Computed values

| compound | space group | method | remark | electron band mass [m₀] |
|---|---|---|---|---|
| rhombohedral NaYSeTe | R3m | HSE06 | - | 0.47 |
| Ba2CN2Cl2 | C2/m | SG4 | - | 0.49 |
| LaPtBiO6 | P312 | PBEsol | - | 0.95 |
| Sr2LiO2Br | R-3m | PBEsol | - | 0.44 |
| trigonal LiIrO2 | P-3m1 | TASK | - | 0.97 |
| K2SnSeTe | P21/m | LDA | - | 0.31 |
| tetragonal YInGa2N4 | I-4 | MS2 | - | 0.19 |
| rhombohedral Cd2Zn3S2Te3 | R3m | r2SCAN+D4 | - | 0.13 |
| orthorhombic LiMgGaO3 | Imm2 | PBEsol | - | 0.33 |
| BeHg3Se2Te2 | Cmm2 | r²SCAN | - | 0.05 |
| tetragonal MgIn2ZrN4 | I-42m | PBEsol | - | 0.33 |
| tetragonal ordered Ga0.2Al0.8P | I-4 | BEEF-vdW | doubtful | 0.36 |